| Compound | Symmetry | System | Functional | Remark | Result |
|---|---|---|---|---|---|
| yttrium aluminum garnet (Y₃Al₅O₁₂) | - | Clᵢ center | DFT (r2SCAN) | - | shortest Cl–O bond length, q = +3 1.64 Å |
| Dy2O3 | Ia-3 | interstitial Cl | hybrid DFT (HSE06) | this charge state isn't settled | shortest Cl–O bond length, q = +3 1.59 Å; shortest Cl–O bond length, q = +2 1.67 Å |